With r2SCAN+rVV10, we obtain for the (100) surface of CuIn3Al8Sb12 [P1] a surface energy σ of 0.71 J/m2.
Calculations on the (110) facet of zircon (ZrSiO<sub>4</sub>) with r2SCAN+rVV10 yield a surface energy σ of 1.63 J/m2.
With DFT (r2SCAN), we obtain for the (10-1) facet of Lu<sub>7</sub>Bi<sub>8</sub>AlO<sub>32</sub> [C2] a surface energy σ of 1.15 J/m2.
With DFT (r2SCAN), we obtain for the (111) surface of HfTi2Ge [Cmcm] a surface energy σ of 2.03 J/m2.
With DFT (r2SCAN), we obtain for the (061) facet of La<sub>2</sub>Cu<sub>2</sub>Sn [Cmmm] a surface energy σ of 0.93 J/m2.
With DFT (r2SCAN), we obtain for the (102) surface of La2Pt4AlSi3 [P-4m2] a surface energy σ of 1.37 J/m2.
With r2SCAN+U, we obtain for the (311) surface of Ni2SiO4 [Fd-3m] a surface energy σ of 1.96 J/m2.
Calculations on the (110) facet of ordered AlSb<sub>0.5</sub>As<sub>0.5</sub> [P-4m2] with r2SCAN+rVV10 yield a surface energy σ of 1.03 J/m2.